Computed values

Rb₂HfF₆ (space group P3̄m1, trigonal) by r2SCAN meta-GGA -> r2SCAN-calculated ε_inf 2.13
LiNiAsO₄ (space group Cmcm, orthorhombic) by r2SCAN+U -> net magnetization 0.00 μB per atom
YTiB₄ (space group Pbam, orthorhombic) by r2SCAN meta-GGA -> atomic volume 10.6 Å³ per atom
CuBe₂AlSe₄ (space group Pc, monoclinic) by DD-RSH-CAM with spin-orbit coupling -> theoretical lowest direct band-to-band transition energy minus band gap in DD-RSH-CAM 0.02 eV
Li₄PbSb₂ (space group R3̄m, rhombohedral) by HSE06 with spin-orbit coupling -> theoretical band gap 0.69 eV
K3CrO4 (space group I-42m) by r2SCAN+U (remark: the magnetic order is undecided) -> maximum magnetic moment on an individual atom 0.78 μB, magnetization 0.00 T, FM stabilisation energy against the most favourable competing order -1 meV per magnetic atom
KCrVF6 (space group F-43m) by DFT (PBE) -> calculated density 3.31 g cm⁻³, formation energy ΔEcp relative to the most competing phases 59 meV per atom, atomisation energy per atom 4.59 eV atom⁻¹
La2CuTiO6 (space group P-1) by r2SCAN meta-GGA -> theoretical minimum direct energy gap 1.18 eV
CaCu₂O₂ (space group I4₁/amd, tetragonal) by r2SCAN meta-GGA -> shear modulus 31 GPa, Young's modulus (Y) 83 GPa
MnO (space group P6₃/mmc, hexagonal) by r2SCAN+U -> E_form -1.95 eV atom⁻¹ [measured: MnO (cubic, Fm-3m): formation enthalpy = -385 kJ/mol (298 K)]
CeNbN₃ (space group P2₁/m, monoclinic) by HSE06 hybrid DFT -> theoretical minimum direct energy gap 2.14 eV
LiNbB₂H (space group Pmmn, orthorhombic) by r2SCAN meta-GGA -> shear modulus 82 GPa, Young's modulus (Y) 194 GPa